Compound & Symmetry & System & Functional & Remark & Result \\
\hline
Ca/1H-WS$_2$ free-standing monolayer with a four-S vacancy cluster made of two adjacent empty columns (one Ca atom) & - & as adsorbed, periodic sheet model with 77 atoms & HSE06+rVV10 on r²SCAN+rVV10 geometries & - & HOMO energy relative to the vacuum level on the atom's side -5.12 eV; lowest unoccupied level relative to vacuum on the atom side -3.90 eV \\
Si(110) covered with hydrogen except at the reacting site & - & cell's unreacted Si-H bonds (7, held in place) around the step SiHCl3(g) → SiCl3* + H* (at two bonded surface atoms (bare Si and bare Si)), 1.3 nm² supercell & PBEsol Born charges & not checked against measurements; the product may have lower forms; rough, from few k-points & total IR absorption intensity of these bonds' stretches in the step's product state (E-field along the surface normal) 33 km/mol \\
P21/c monoclinic phase of Hf$_{0.5}$Zr$_{0.5}$O$_2$ with Gd dopants at 18.8% of cation sites and charge-neutralizing O vacancies at 4.69% of sites & - & cell and ions relaxed to zero stress, single Hf$_{13}$Zr$_{13}$Gd$_6$O$_{61}$ SQS cell & DFT-LDA & not checked against measurements & mean high-frequency relative permittivity 4.94 \\
InGaZnO$_4$ in a low-density amorphous state at 4.75 g/cm³ & - & O atom (neighbours Zn at 1.98 Å (which has 4 O), In at 2.10 Å (4 O), Zn at 2.11 Å (4 O), In at 2.17 Å (5 O); 2.49 Å from the defect) at an O vacancy (charge +2; the missing O was bonded to 1 In, 1 Ga and 1 Zn; nearest metals Ga at 2.1 Å, In at 2.5 Å, Zn at 2.5 Å, In at 3.3 Å and Ga at 3.4 Å) & LAK ΔSCF on r²SCAN geometries & not checked against measurements; a learned potential made the glass; without the cell's charged background, about 0.2 eV higher per unit of positive charge & O 1s chemical shift in binding energy, referenced to the average of all O sites in the defect-free film 0.52 eV \\
c-BN & - & $\mathrm{O_{i}}$ & DFT (r2SCAN) & - & QTAIM charge of the O atom with the defect in the +1 charge state -1.09 e; QTAIM charge of the O atom with the defect in the 0 charge state -1.22 e; QTAIM charge of the O atom with the defect in the -2 charge state -1.74 e \\
Al–Br bond cleavage AlBr* → Al* + Br* on the Al/Sc-terminated (111) face of Al$_3$Sc & - & - & harmonic transition-state theory on optB88-vdW//rev-vdW-DF2 & the same calculation in rev-vdW-DF2 missed its lab check on barriers & lg(k$_{fwd}$/s⁻¹) at 200 °C 11.4; lg(k$_{fwd}$/s⁻¹) at 300 °C 11.6; lg(k$_{fwd}$/s⁻¹) at 400 °C 11.7; log10 of the reverse rate constant in s⁻¹ at 300 °C, per site at unit coverages 10.1; log10 of the reaction probability per gas-surface collision at 300 °C 0.0 \\
cubic diamond (C) & - & $\mathrm{V_{C}}$–$\mathrm{Ge_{C}}$ center, M$_{tot}$ = 1 μ_B at q = -1, M$_{tot}$ = 0 μ_B at q = -2 & DFT (r2SCAN) & this method missed its lab check & (-/2-) charge transition level above the VBM 2.38 eV; (-/2-) charge transition level below the CBM 1.98 eV \\
wurtzite ZnO & - & $\mathrm{Cu_{Zn}}$, spin-1/2 center with charge 0, near-Cs symmetry & r²SCAN on HSE06 geometries & its structure isn't quite that of the measured centre & spin population summed over all Cu atoms 0.71 electrons; spin population summed over all O atoms 0.27 electrons; spin population summed over all Zn atoms 0.02 electrons \\
Hf9 Ni11 & I4/m & cell and coordinates from the r²SCAN meta-GGA & r²SCAN + spin-orbit coupling & - & resistivity–mean free path product for transport along a, constant-λ approximation 27.0 ×10⁻¹⁶ Ω m²; c-axis ρ₀λ figure of merit in the constant-mean-free-path approximation 26.1 ×10⁻¹⁶ Ω m²; ρλ product (constant mean free path, from the direction-averaged conductivity) 26.7 ×10⁻¹⁶ Ω m² \\
neon–cobalt neutral-atom pair in isolation & - & lowest electronic state found, relative to the separated-atom limit & scalar-relativistic r²SCAN & not checked against measurements; r2SCAN's free Co atom has a configuration that isn't the lowest in CCSD(T) & E$_{int}$ at R = 2.2 Å 0.186 eV; E$_{int}$ at R = 2.4 Å 0.089 eV; E$_{int}$ at R = 2.6 Å 0.041 eV \\
molybdenum thermal ALD on the Mo(110) surface by alternating Mo(CH$_2$CHCH$_2$)$_4$ and HCOOH pulses & - & doses: 10 Pa for 2 s then 100 Pa for 10 s, with 5 s purges & a mean-field microkinetic model on rev-vdW-DF2 (worse than guessing on published processes) & this model missed its lab check; the precursor already loosens a ligand as it lands; the model has no sink for the precursor's carbon, so any that stays limits growth; saturation is unsure, as dense layers rebuild the surface; no growth of Mo, with solid C favoured; that may be false, as this functional puts deposition too far uphill & net number of Mo atoms deposited per unit area per cycle at 300 °C 0.00 atoms/nm² \\
gas-phase electron-impact dissociative ionization e + RuH$_2$(CO) → RuH(CO)⁺ + H + 2e & - & - & ωB97M-V//ωB97X-D3(BJ) & not checked against measurements & thermochemical threshold at 0 K 10.73 eV \\
bare, unpassivated (110) RuAl & - & surface Al atom (bonded to 6 Ru and 4 Al, and to I and Ti of the adsorbate; 0.1 Å below the adsorbate-free surface's top heavy atom; one of 2 alike) beside reacted TiI4 (split into I3Ti (on Al and Ru) and I (on Al and Ru)), surface concentration Γ = 1.00 nm⁻² & PBEsol ΔSCF on r²SCAN+rVV10 geometries & its lab check passed, but had no case like this; other products may be lower & Al 2p3/2 binding energy shift relative to the substrate peak 0.39 eV \\
N vacancy near the interface, SiO$_2$ on Si$_3$N$_4$ & - & layer: amorphous Si$_3$N$_4$, distance from interface 2: 3.6 Å, bonded atoms: 3 Si & HISS & one site in one model; not converged with the cell's size; the same calculation in HSE06 missed its lab check & +1/0 trap level above the valence band edge of amorphous Si$_3$N$_4$ 1.95 eV \\
single Cu adatom on the W(110) surface alloy with 25 at.% Ag in the outermost layer & - & - & RPBE & not checked against measurements; the added element's arrangement is assumed & lowest hopping diffusion barrier 0.620 eV; energy barrier for the exchange mechanism with a surface atom 0.406 eV \\
wurtzite AlN & - & $\mathrm{Si_{i}}$ migration, path: the lowest for long-range travel within one plane, charge 0 & DFT (r2SCAN) & not checked against measurements & migration energy ΔE$_m$ 0.66 eV \\
helium–titanium neutral-atom pair in isolation & - & lowest electronic state found, relative to the separated-atom limit & scalar-relativistic r²SCAN & not checked against measurements & E$_{int}$ at R = 0.05 Å 8932.0 eV; E$_{int}$ at R = 0.07 Å 5683.4 eV; E$_{int}$ at R = 0.1 Å 3380.9 eV; E$_{int}$ at R = 0.125 Å 2392.5 eV; E$_{int}$ at R = 0.15 Å 1783.6 eV; E$_{int}$ at R = 0.2 Å 1092.8 eV \\
cyclo[C(CH(CH2)2)CCHC(CH3)(O)CCH] adsorbed on Ru(10-15) & - & - & rev-vdW-DF2 & this method missed its lab check & formation energy relative to CH$_4$(g), H$_2$O(g) and H$_2$(g) 8.41 eV \\
amorphous Al$_2$O$_3$ with 7.2 OH/nm² & - & reaction [C4H9O3P]H* + HfCl4 → [C4H9O3P]HfCl3* + HCl at a full inhibitor layer of butylphosphonic acid (bound by BuPO3H2 + OH* → PC4H10O3* + H2O; 5.4 per nm²), 1.11 nm² surface unit cell & r²SCAN+rVV10 & not checked against measurements; from a constrained structure, not a true saddle; one patch of a glass that a learned potential made; the reference layer relaxed to a lower form; the slab has a lower form; the top may be a constrained point on the way into the layer & saddle-point energy relative to the isolated reactants 0.39 eV \\
reaction Al(dmap)(CH3)2* → Al(dmap)(CH3)* + CH3* on Cu(111) & - & dmap: 1-dimethylamino-2-propoxide & RPBE//rev-vdW-DF2 & the reactant is unbound in this method, so this means little & activation energy from the adsorbed reactant 0.91 eV \\
gas-phase dissociative electron attachment e⁻ + Se(tBu)Cl → SeCl + tBu⁻ & - & - & ωB97M-V//ωB97X-D3(BJ) & not checked against measurements & thermochemical threshold at 0 K 2.64 eV \\
manganese–silver neutral-atom pair in isolation & - & lowest electronic state found, relative to the separated-atom limit & scalar-relativistic CCSD(T) & not checked against measurements & E$_{int}$ at R = 1.4 Å 24.75 eV; E$_{int}$ at R = 1.5 Å 16.23 eV; E$_{int}$ at R = 1.6 Å 10.31 eV; E$_{int}$ at R = 1.8 Å 3.808 eV; E$_{int}$ at R = 2 Å 0.918 eV; E$_{int}$ at R = 2.2 Å -0.336 eV \\
polar Pca2₁ phase of HfO$_2$ with 6.25 cat.% La and compensating vacancies on 1.56% of O sites & - & no applied stress, Hf$_{30}$La$_2$O$_{63}$ quasirandom supercell (one configuration), homogeneous reversal via polar-spacer layer interchange & HSE06 on r²SCAN+rVV10 geometries & not checked against measurements; may be too low, as this method's own top may lie elsewhere; another path to the same state is lower & polarisation switching barrier 45.5 meV per formula unit \\
gaseous HfI(NMe2)⁺ & - & doublet, cation of: (dimethylamido)iodohafnium & ωB97X-D3(BJ) & - & Hf–I interatomic distance 2.584 Å; Hf–N interatomic distance 1.936 Å; I-Hf-N bond angle 111 deg \\